Calculated properties

formula & symmetry & system & theory & remark & result & measured \\
\hline
HfO$_2$:Ce (Pca2₁, Ce on 12.5% of cation sites) & - & (001) film, +2% biaxial strain, Hf$_{28}$Ce$_4$O$_{64}$ SQS cell, single domain, axis 1 = long axis, axis 3 ∥ P (fluorite reference) & r2SCAN+rVV10 & not checked against measurements & elastic constant C11 247 GPa; elastic constant C22 367 GPa; elastic constant C33 347 GPa; elastic constant C23 116 GPa; elastic constant C13 74 GPa; elastic constant C12 83 GPa & - \\
38.2° [111] asymmetric tilt grain boundary (0 1 $\bar{1}$)/($\bar{5}$ 8 $\bar{3}$) in fcc Cu & - & - & r²SCAN & - & excess volume per area 0.27 Å; shortest Cu-Cu distance 2.31 Å & - \\
gaseous GaMe(OH2) & - & name: aqua(methyl)gallium & CCSD(T)//ωB97X-D3(BJ) & not checked against measurements; more diffuse functions might bind the anion more; the ion is at best metastable; a dipole-bound anion wouldn't show in this basis & adiabatic electron affinity (the anion is in loosely held pieces) 0.05 eV & - \\
an isolated pair of neutral Pd and Hf atoms & - & lowest electronic state found, relative to the separate atoms & scalar-relativistic LDA & not checked against measurements; lacks spin-orbit coupling, which matters here & interaction energy (1.1 Å apart) 133.6 eV; interaction energy (1.2 Å apart) 81.09 eV; interaction energy (1.3 Å apart) 48.45 eV; interaction energy (1.4 Å apart) 27.96 eV; interaction energy (1.5 Å apart) 15.11 eV; interaction energy (1.6 Å apart) 7.057 eV & - \\
Y,Ce-codoped polar orthorhombic (Pca2_1) ZrO$_2$ with Y on 12.5% and Ce on 6.25% of the cation sites and compensating vacancies on 3.12% of the O sites & - & cell and ions relaxed to zero stress, single Zr$_{26}$Y$_4$Ce$_2$O$_{62}$ SQS cell & HSE06 & not checked against measurements; the polar phase is strongly distorted & lattice constant a 5.263 Å; lattice constant b 5.141 Å; lattice constant c 5.140 Å & - \\
interstitial fluorine in amorphous indium gallium zinc oxide (In:Ga:Zn = 10:1:1) & - & at a site where it rests at charge -1 as a fluoride ion, with F bonded to In at 2.20 Å, Ga at 2.22 Å, In at 2.25 Å, In at 2.47 Å, Fermi level at the conduction band minimum, against ½F2 & HSE06 (relaxed in HSE06) & a learned potential made the glass; not checked against measurements; one site in one model; includes a lasting rearrangement of the glass & formation energy (charge -1) -2.48 eV & - \\
the gas-phase dissociative electron attachment e⁻ + GaMe2(iBu) → GaMe(iBu) + CH3⁻ & - & - & ωB97M-V//ωB97X-D3(BJ) & not checked against measurements & thermochemical threshold energy at 0 K 3.18 eV & - \\
neutral Nb atom interacting with a neutral Pt atom in vacuum & - & lowest state found, a positive value means Pt is the positive end of the dipole & scalar-relativistic r2SCAN & - & dipole moment (0.35 Å apart) -0.83 D; dipole moment (0.4 Å apart) -6.32 D; dipole moment (0.45 Å apart) -2.26 D; dipole moment (0.5 Å apart) -1.93 D; dipole moment (0.6 Å apart) -3.37 D; dipole moment (0.7 Å apart) -5.42 D & - \\
gas-phase reaction Si(CH3)3(N(CH3)2) + SiH3NHSiH3 → Si(CH3)3(N(SiH3)2) + HN(CH3)2 & - & second reactant: a molecular model of an imide bridge; surface modeled: silicon nitride & ωB97M-V//ωB97X-D3(BJ) & not checked against measurements & reaction enthalpy at 298 K -18.6 kJ/mol; Gibbs energy of reaction at 100 °C and 1 bar -11.5 kJ/mol; Gibbs energy of reaction at 200 °C and 1 bar -10.1 kJ/mol; Gibbs energy of reaction at 300 °C and 1 bar -8.6 kJ/mol; Gibbs energy of reaction at 400 °C and 1 bar -7.2 kJ/mol & - \\
underdense amorphous InGaZnO$_4$ of density 5.24 g/cm³ & - & O atom (bonded to 1 In, 1 Ga and 2 Zn at 1.80 to 2.30 Å), defect-free, melt-quenched sample 6 & r2SCAN with semicore states & such values missed their lab check; a learned potential made the glass & quadrupole coupling C_Q of ¹⁷O 3.67 MHz & - \\
hydroxylated ZrO$_2$ (monoclinic) (001), 7.5 bridging OH/nm^2 & - & reaction O-HfCl3* + H2O → O-HfCl2(OH)* + HCl (co-reactant's ligand exchange; following O-H* + HfCl4 → O-HfCl3* + HCl; the grafted Hf is bonded to two O and one OH of the surface), A = 1.07 nm² per surface cell & ωB97M-V//r2SCAN+rVV10 & r2SCAN+rVV10 missed its lab check on barriers; a higher saddle may lie on the way; a lower path may exist; other bonds change too; the barrier may be largely the molecule's release from another site & activation barrier (from the adsorbed state) 1.07 eV; transition-state energy (relative to the separated reactants) -0.19 eV; reverse barrier (from an intermediate) 0.89 eV; overall barrier (largest rise from any state to a later one, desorption included) 1.20 eV & - \\
otherwise H-covered AlN(0001)-2×2 with N adatoms & - & reaction NH2* + H* → NH3(g) (recombinative desorption) at an adatom and the nearest rest atom (N-H and Al-NH2), in-plane supercell area of 1.00 nm² & r2SCAN+rVV10 & this method missed its lab check on barriers & activation barrier 2.08 eV; reverse barrier (from the adsorbed products) 0.19 eV; overall barrier (largest rise from any state to a later one, desorption included) 3.74 eV & - \\
NH$_2$/NH-terminated amorphous Si$_3$N$_4$ (4.3 NH$_2$/nm², 4.3 NH/nm²) & - & reaction Co(CO)3(NO) → Co(CO)2(NO)* + CO, A = 1.16 nm² per cell & r2SCAN+rVV10 & this method missed its lab check on barriers; its edge-sharing tetrahedra may be unusually reactive; one patch of a glass that a learned potential made; the slab has a lower form & transition-state energy (relative to the separated reactants) 0.57 eV & - \\
the gas-phase ion-pair formation e⁻ + TeOF2 → TeF2⁺ + O⁻ + e⁻ & - & - & PBE0-D3(BJ)//ωB97X-D3(BJ) & not checked against measurements & thermochemical threshold energy at 0 K 12.08 eV & - \\
Ta(111)/w-Al$_{0.67}$Sc$_{0.33}$N(0001)/Ta(111) capacitor in short circuit & - & 8 cation planes thick, ordered alloy with zigzag chains of the rarer cation, bcc Ta strained to fit the film, single domain, planes counted from the interface that the polarization points away from & r2SCAN+rVV10 & not checked against measurements; the electrode is strained by up to 5.3%; an electrode reconstructed; an interface reacted & out-of-plane polar cation-anion offset in cation plane 1 0.48 Å; out-of-plane polar cation-anion offset in cation plane 2 0.48 Å; out-of-plane polar cation-anion offset in cation plane 3 0.48 Å; out-of-plane polar cation-anion offset in cation plane 4 0.48 Å; out-of-plane polar cation-anion offset in cation plane 5 0.49 Å; out-of-plane polar cation-anion offset in cation plane 6 0.49 Å & - \\
elementary step WCl$_4$* + * → WCl$_3$* + Cl* on W(110) & - & - & r2SCAN+rVV10//rev-vdW-DF2 & this method puts whole depositions too far uphill & reaction energy (each species adsorbed separately) -0.58 eV & - \\
amorphous In-Ga-Zn oxide (In:Ga:Zn = 5:1:3) & - & O atom (bonded to 3 In and 1 Zn at 1.95 to 2.24 Å), defect-free, quenched sample 3 & r2SCAN with semicore states & such values missed their lab check; a learned potential made the glass & quadrupole coupling C_Q of ¹⁷O 3.65 MHz & - \\
wurtzite ZnO with Mg on 50% of the cation sites & - & (0001) film at -2% biaxial strain, one quasi-random Zn24Mg24O48 cell & PBEsol & not checked against measurements & longitudinal sound speed along c at open circuit 7.40 km/s & - \\
aqueous conversion of [MoCl3(OH)(H2O)2] (octahedral, triplet) to [MoCl3(OH)(H2O)2] (octahedral, singlet) & - & - & PBE0-D3(BJ)/SMD//B3LYP-D4 with no outer waters & not checked against measurements & standard Gibbs energy change at 25 °C 87.7 kJ/mol & - \\
clean AlAs(110) surface & - & reaction Zn (adatom) + Al (top layer) → Zn (top layer) + Al (adatom) (an adatom's exchange into the top layer), A = 1.36 nm² per surface cell & r2SCAN+rVV10 & - & zero-point correction to the activation barrier -0.01 eV; zero-point correction to the reaction energy -0.02 eV & - \\
B2 IrAl & Pm$\bar{3}$m, cubic & - & r²SCAN & - & lattice constant a 2.994 Å & a = 2.985 Å (B2) \\
reaction CClBrI$_2$(g) + e⁻ → CClI$_2$(g) + Br⁻(g) & - & - & PBE0-D3(BJ)//ωB97X-D3(BJ) & not checked against measurements & thermochemical threshold energy at 0 K -1.16 eV & - \\
dissociation of adsorbed CH$_3$CHCH$_2$ into adsorbed CH$_2$CHCH$_2$ and H on CH$_3$C-precovered Rh(111) (4.0 CH$_3$C per nm²) & - & in-plane cell area 1.01 nm² & optB88-vdW//rev-vdW-DF2 & the same calculation in rev-vdW-DF2 missed its lab check on clean surfaces' barriers & activation barrier from the adsorbed reactant 0.49 eV; reverse activation barrier from the separately adsorbed products 0.88 eV; energy of the transition state less that on the clean surface, both relative to the gas 0.21 eV & - \\
P42/nmc tetragonal ZrO$_2$ containing 3.12% strontium and 6.25% tantalum on the metal sites & - & cell and ions relaxed to zero stress, single Zr$_{29}$Ta$_2$SrO$_{64}$ SQS cell & r²SCAN & the same calculation in r2SCAN+rVV10 missed its lab check; the tetragonal cell is distorted, and is tetragonal only on average & mean static permittivity (at fixed strain) 48.1; lowest principal static permittivity (at fixed strain) 20.3; middle principal static permittivity (at fixed strain) 60.1; highest principal static permittivity (at fixed strain) 64.0 & - \\
Si(100)-(2×1) with two H per dimer, one on each dimer atom & - & reaction Si-H* + Hf(MeCp)2Me2 → Si-Hf(MeCp)2Me* + CH4 (Hf(MeCp)2Me2 = dimethylbis(methylcyclopentadienyl)hafnium), at a gas pressure of 10 Pa, in a 1.18 nm² simulation cell & transition-state theory on optB88-vdW//r2SCAN+rVV10 & r2SCAN+rVV10 missed its lab check on sticking probabilities; crowded by its periodic images & log10 of the net rate per site in s⁻¹, ignoring competing reactions (150 °C) -6.0; log10 of the net rate per site in s⁻¹, ignoring competing reactions (250 °C) -5.2; log10 of the net rate per site in s⁻¹, ignoring competing reactions (350 °C) -4.7; log10 of the net rate per site in s⁻¹, ignoring competing reactions (450 °C) -4.3 & - \\
wet-etch reaction in which aqueous F⁻ breaks the Ge-H bond of a GeH(SiH$_3$)(OH)-H cluster modeling SiGe & - & 3 additional explicit water molecules, 1 M etchant, associative mechanism & DLPNO-CCSD(T)/CBS//B3LYP-D4 plus ωB97M-V/SMD solvation & this method missed its lab check & Gibbs energy of the reactant complex relative to the separated reactants (25 °C) 29.5 kJ/mol; Gibbs energy of the first intermediate relative to the separated reactants (adduct, 25 °C) 55.2 kJ/mol; Gibbs energy of the second intermediate relative to the separated reactants (with the bond broken and a new group on the center, 25 °C) 153.4 kJ/mol; Gibbs energy of the third transition state relative to the separated reactants (H transfer, 25 °C) 151.0 kJ/mol; Gibbs energy of the product complex relative to the separated reactants (25 °C) 41.1 kJ/mol & - \\
reaction of adsorbed Ti(NH)Cl$_2$ to give adsorbed Ti(HCl)NCl on a slab of TiN(100) terminated by N/Ti & - & - & harmonic transition-state theory on rev-vdW-DF2 & this method missed its lab check on barriers & log10 of the forward rate constant in s⁻¹ (200 °C) -17.7; log10 of the forward rate constant in s⁻¹ (300 °C) -12.2; log10 of the forward rate constant in s⁻¹ (400 °C) -8.4; log10 of the backward rate constant in s⁻¹ (300 °C) 11.5 & - \\
SiO$_2$/Si(001) (model 2) & - & O atom (bonded to 2 Si at 1.62 to 1.64 Å with an angle of 145°; 3.4 Å from the defect's centre; 1.4 Å into the amorphous SiO2 from the interface) at a Si dangling bond (backed by three Si, a model of the Pb1 centre) (charge 0; spin moment 1 μB; 1.1 Å into the Si from the interface) in a stack & PBEsol ΔSCF on HSE06 geometries & atoms' shifts narrowly missed their lab check; one small model of the interface; the mean of any spin-split line & core-level O 1s binding-energy shift (relative to the mean line inside the amorphous SiO2 without the defect) -0.37 eV & - \\
nickel replacing aluminum at a Σ5 (310)[001] symmetrical tilt boundary in CsCl-structured RuAl & - & areal solute density 1.18 atoms/nm² & PBEsol & the functionals differ on the solute's moment & magnetic moment of the Ni solute 0.00 μB & - \\
clean Ru(0001) surface & - & reaction Ru(tmm)(CO)3 → C7H5O3Ru* + H* (by C-H scission; Ru(tmm)(CO)3 = tricarbonyl(trimethylenemethane)ruthenium) at a full inhibitor layer of methanesulfonic acid (bound by MeSO3H → CH3SO3* + ½ H2; 5.7 per nm²), less one molecule per cell,, at a gas pressure of 10 Pa, in a 1.57 nm² simulation cell & transition-state theory on r2SCAN+rVV10 & not checked against measurements; assumes that the H is carried off; the inhibitors move aside, over an unknown barrier; with estimated vibrations & log10 of the net rate per site in s⁻¹, ignoring competing reactions (150 °C) -22.2; log10 of the net rate per site in s⁻¹, ignoring competing reactions (250 °C) -18.2; log10 of the net rate per site in s⁻¹, ignoring competing reactions (350 °C) -15.4 & - \\
SiH$_3$F* → SiH$_2$F* + H* on the Si-terminated tetragonal WSi$_2$(112) surface & - & - & RPBE//rev-vdW-DF2 & - & activation barrier from the adsorbed reactant 0.36 eV; energy of the transition state relative to the gas-phase reactant 0.45 eV & - \\
zinc-blende GeSi & F$\bar{4}$3m, cubic & aluminum substitutional on silicon & DD-RSH-CAM & this method missed its lab check & highest stable charge 0.00 e; lowest stable charge -1 e & - \\